Simulation summary

We ran HSE06 on r2SCAN+rVV10 geometries on polar orthorhombic (Pca21) ZrO2 with Co on 6.25% of the cation sites and compensating vacancies on 3.12% of the O sites (stress-free, one quasi-random Zr30Co2O62 cell, lowest unconstrained path found for polarization reversal in 32 formula units) (remark: not checked against measurements; its saddle is one of uniform reversal) and found that its switching barrier is 20.4 meV per formula unit.
We ran LDA on cation–anion codoped Pca2₁ HfO$_2$ (La on 6.25% of cation sites, F on 3.12% of anion sites) (no applied stress, one quasirandom Hf$_{30}$La$_2$O$_{62}$F$_2$ supercell, single-domain homogeneous reversal by way of the T phase (P4_2/nmc)) (remark: not checked against measurements; the tetragonal structure is distorted) and found that its switching barrier is 63.9 meV per formula unit, its energy of the reversed state relative to the start, with the dopants left in place is 12.7 meV per formula unit and its spontaneous polarization (half the charge switched along c) is 50.9 μC/cm².
We ran r2SCAN on the polar Pca2₁ phase of Hf$_{0.5}$Zr$_{0.5}$O$_2$ with 6.25 cat.% Ce ((111) layer under equibiaxial strain of 0%, one Hf$_{15}$Zr$_{15}$Ce$_2$O$_{64}$ special quasi-random cell, domain-wall-free polarization reversal through the tetragonal phase) (remark: not checked against measurements) and found that its switching barrier is 51.3 meV per formula unit, its energy of the reversed state relative to the start, with the dopants left in place is 3.0 meV per formula unit and its spontaneous polarization (half the charge switched along c) is 49.4 μC/cm².
We ran r2SCAN+rVV10 on polar orthorhombic (space group No. 29) ZrO$_2$ co-substituted with Al (12.5% of cation sites) and Ti (6.25% of cation sites) plus compensating O-site vacancies (3.12% of O sites) (0 GPa, one Zr$_{26}$Al$_4$Ti$_2$O$_{62}$ quasirandom supercell, lowest of the unconstrained ferroelectric switching paths found, 32 formula units) (remark: not checked against measurements) and found that its switching barrier is 6.1 meV per formula unit.
We ran PBEsol on Mg-doped polar orthorhombic HfO$_2$ (Pca2₁) with Mg on 3.12% of cation sites and charge-compensating vacancies on 1.56% of O sites ((001) layer under equibiaxial strain of 0%, one Hf$_{31}$MgO$_{63}$ special quasi-random cell, domain-wall-free polarization reversal through the tetragonal phase) (remark: not checked against measurements; the tetragonal structure is distorted) and found that its switching barrier is 67.6 meV per formula unit, its energy of the reversed state relative to the start, with the dopants left in place is 8.5 meV per formula unit and its spontaneous polarization (half the charge switched along c) is 50.6 μC/cm².
When the polar Pca2₁ phase of ZrO$_2$ with 18.8 cat.% Sn (0 GPa, one Zr$_{26}$Sn$_6$O$_{64}$ quasirandom supercell, lowest of the unconstrained ferroelectric switching paths found, 32 formula units) is calculated with LDA (remark: not checked against measurements), the switching barrier is 26.1 meV per formula unit.
When Al-doped polar orthorhombic ZrO$_2$ (Pca2₁) with Al on 6.25% of cation sites and charge-compensating vacancies on 1.56% of O sites ((001) film, ε$_{xx}$ = ε$_{yy}$ = -2%, single SQS cell (Zr$_{30}$Al$_2$O$_{63}$), lowest unconstrained switching pathway found, 32 f.u. switched) is calculated with LDA (remark: not checked against measurements), the switching barrier is 35.5 meV per formula unit.
When wz-GaN ((0001) thin film, in-plane biaxial strain +1%, homogeneous ferroelectric switching along the path through the planar h-BN-like configuration) is calculated with PBEsol (remark: not checked against measurements), the switching barrier is 509.9 meV per formula unit.
When Mo-substituted orthorhombic Pca2_1 ZrO$_2$ (Mo on 6.25% of cation sites) compensated by vacancies on 3.12% of cation sites (σ = 0, Zr$_{29}$Mo$_2$O$_{64}$ SQS (one configuration), homogeneous P reversal through Pbcm, O anions traversing the metal planes) is calculated with r2SCAN+rVV10 (remark: not checked against measurements), the switching barrier is 126.8 meV per formula unit, the energy of the reversed state relative to the start, with the dopants left in place is 4.7 meV per formula unit and the spontaneous polarization (half the charge switched along c) is 67.6 μC/cm².
We ran r2SCAN+rVV10 on polar orthorhombic (Pca21) HfO2 with Mg on 6.25% of the cation sites and compensating vacancies on 3.12% of the O sites (stress-free, one quasi-random Hf30Mg2O62 cell, uniform polarization reversal through the tetragonal structure) (remark: not checked against measurements; the tetragonal structure is distorted) and found that its switching barrier is 47.7 meV per formula unit, its energy of the reversed state relative to the start, with the dopants left in place is 3.2 meV per formula unit and its spontaneous polarization (half the charge switched along c) is 46.4 μC/cm².
When polar orthorhombic (space group No. 29) Hf$_{0.5}$Zr$_{0.5}$O$_2$ co-substituted with Y (6.25% of cation sites) and Sc (6.25% of cation sites) plus compensating O-site vacancies (3.12% of O sites) (σ = 0, one Hf$_{14}$Zr$_{14}$Y$_2$Sc$_2$O$_{62}$ SQS supercell, coherent polarization reversal with polar/spacer layer exchange) is calculated with HSE06 on r2SCAN+rVV10 geometries (remark: not checked against measurements; the polar phase is strongly distorted), the switching barrier is 37.7 meV per formula unit.
We ran r2SCAN+rVV10 on Si-doped polar orthorhombic (Pca2_1) ZrO$_2$ with Si on 6.25% of cation sites, the dopants filling adjacent cation planes normal to the polar phase's c axis in turn (crossing pathway (O through the cation planes, via Pbcm), uniform ferroelectric switching in a Zr$_{30}$Si$_2$O$_{64}$ supercell at zero stress) (remark: not checked against measurements) and found that its switching barrier is 148.4 meV per formula unit, its energy of the reversed state relative to the start, with the dopants left in place is 0.0 meV per formula unit and its spontaneous polarization (half the charge switched along c) is 73.0 μC/cm².
When wurtzite AlN with 41.7% Sc on the cation sublattice ((0001) film, ε$_{xx}$ = ε$_{yy}$ = -3%, single SQS cell (Al$_{28}$Sc$_{20}$N$_{48}$), lowest unconstrained switching pathway found, 48 f.u. switched) is calculated with HSE06 on r2SCAN+rVV10 geometries (remark: not checked against measurements), the switching barrier is 59.6 meV per formula unit.
When the polar Pca2₁ phase of ZrO$_2$ with 6.25 cat.% Ti (no applied stress, one quasirandom Zr$_{30}$Ti$_2$O$_{64}$ supercell, single-domain homogeneous reversal by way of the T phase (P4_2/nmc)) is calculated with r2SCAN (remark: not checked against measurements), the switching barrier is 36.2 meV per formula unit, the energy of the reversed state relative to the start, with the dopants left in place is 2.9 meV per formula unit and the spontaneous polarization (half the charge switched along c) is 49.4 μC/cm².
When wurtzite Al$_{0.83}$Sc$_{0.17}$N with 16.7% Gd on the cation sublattice (0 GPa, one Al$_{32}$Sc$_8$Gd$_8$N$_{48}$ quasirandom supercell, lowest of the unconstrained ferroelectric switching paths found, 48 formula units) is calculated with PBEsol (remark: not checked against measurements), the switching barrier is 42.2 meV per formula unit.
We ran HSE06 on r2SCAN+rVV10 geometries on wurtzite AlN with 8.33% In on the cation sublattice ((0001) layer under equibiaxial strain of +2%, one Al$_{44}$In$_4$N$_{48}$ special quasi-random cell, domain-wall-free polarity inversion through the h-BN-like layered structure) (remark: not checked against measurements) and found that its switching barrier is 324.1 meV per formula unit.
We ran PBEsol on B and Lu co-doped wurtzite AlN (8.33% and 8.33% of cation sites, respectively) (zero pressure, single Al$_{40}$B$_4$Lu$_4$N$_{48}$ SQS realization, uniform (no nucleation or domain walls) switching through the layered hexagonal structure) (remark: not checked against measurements) and found that its switching barrier is 230.4 meV per formula unit, its energy of the reversed state relative to the start, with the dopants left in place is -9.9 meV per formula unit and its spontaneous polarization (half the charge switched along c) is 131.5 μC/cm².
When wurtzite GaN with 16.7% B on the cation sublattice ((0001) film, ε$_{xx}$ = ε$_{yy}$ = -1%, single SQS cell (Ga$_{40}$B$_8$N$_{48}$), lowest unconstrained switching pathway found, 48 f.u. switched) is calculated with PBEsol (remark: not checked against measurements), the switching barrier is 111.3 meV per formula unit.
We ran HSE06 on r2SCAN+rVV10 geometries on wz-AlN with Hf and compensating vacancies on 18.8% and 6.25% of the cation lattice sites, respectively (0 GPa, one Al$_{36}$Hf$_9$N$_{48}$ quasirandom supercell, lowest of the unconstrained ferroelectric switching paths found, 48 formula units) (remark: not checked against measurements) and found that its switching barrier is 49.6 meV per formula unit.
When wurtzite Al$_{0.83}$Sc$_{0.17}$N with 33.3% Ga on the cation sublattice (zero pressure, single Al$_{24}$Ga$_{16}$Sc$_8$N$_{48}$ SQS realization, uniform (no nucleation or domain walls) switching through the layered hexagonal structure) is calculated with LDA (remark: not checked against measurements), the switching barrier is 216.0 meV per formula unit and the energy of the reversed state relative to the start, with the dopants left in place is 1.7 meV per formula unit.
When wurtzite-type Al$_{0.75}$Sc$_{0.25}$N doped with magnesium on 2.08% of the cation sites and oxygen on 2.08% of the anion sites (0 GPa, one Al$_{35}$Sc$_{12}$MgN$_{47}$O quasirandom supercell, lowest of the unconstrained ferroelectric switching paths found, 48 formula units) is calculated with HSE06 on r2SCAN+rVV10 geometries (remark: not checked against measurements), the switching barrier is 73.1 meV per formula unit.
We ran PBEsol on the polar Pca2₁ phase of HfO$_2$ with 6.25 cat.% Si (σ = 0, Hf$_{30}$Si$_2$O$_{64}$ SQS (one configuration), homogeneous P reversal through Pbcm, O anions traversing the metal planes) (remark: not checked against measurements) and found that its switching barrier is 192.0 meV per formula unit, its energy of the reversed state relative to the start, with the dopants left in place is 0.1 meV per formula unit and its spontaneous polarization (half the charge switched along c) is 80.2 μC/cm².
We ran r2SCAN on wurtzite AlN with 33.3% Sc on the cation sublattice ((0001) layer under equibiaxial strain of -1%, one Al$_{32}$Sc$_{16}$N$_{48}$ special quasi-random cell, domain-wall-free polarity inversion through the h-BN-like layered structure) (remark: not checked against measurements) and found that its switching barrier is 310.7 meV per formula unit and its energy of the reversed state relative to the start, with the dopants left in place is 1.3 meV per formula unit.
We ran r2SCAN+rVV10 on the polar Pca2₁ phase of ZrO$_2$ with 6.25 cat.% Ge ((001) film, ε$_{xx}$ = ε$_{yy}$ = +2%, single SQS cell (Zr$_{30}$Ge$_2$O$_{64}$), lowest unconstrained switching pathway found, 32 f.u. switched) (remark: not checked against measurements; the path passes a structure below both polar states; its saddle is one of uniform reversal) and found that its switching barrier is 0.8 meV per formula unit.